DFT results

one-shot HSE06 on r2SCAN+rVV10 orbitals and geometries predicts that an unsupported 6-cation-layer slab model of the rutile (P42/mnm) TiO2 (110) surface (Lu-doped on Ti sites in a 2×1 cell, 2 Lu and 1 O vacancy per 38 Å² cell, bare, dopants in the outermost cation layer) (remark: the same calculation in r2SCAN+rVV10 missed its lab check) has a segregation energy of Lu from the film's middle, negative if favorable of -0.688 eV per Lu.
LDA on r2SCAN+rVV10 geometries predicts that a free-standing (001) film of 6 cation layers cut from polar orthorhombic (Pca21) HfO2 (polar axis c, 1×2 cell, with 2 × (OH⁻ added on the positive face and H⁺ added on the negative face), doped with 2 Lu for Hf and 1 O vacancy per 52 Å² cell, dopants in the outermost cation layer at the polarization's negative face) (remark: the same calculation in r2SCAN+rVV10 missed its lab check; includes a rearrangement of a face with the dopants in the middle) has a segregation energy of Lu from the film's middle, negative if favorable of -0.209 eV per Lu.
LDA on r2SCAN+rVV10 geometries predicts that an m-ZrO2 (001) slab in vacuum (P21/c, 6 cation layers) (Lu-doped on Zr sites in a 2×1 cell, 2 Lu and 1 O vacancy per 54 Å² cell, bare, dopants in the outermost cation layer) (remark: the same calculation in r2SCAN+rVV10 missed its lab check; the doped film is only metastable with the dopants in the middle) has a segregation energy of Lu from the film's middle, negative if favorable of -0.462 eV per Lu.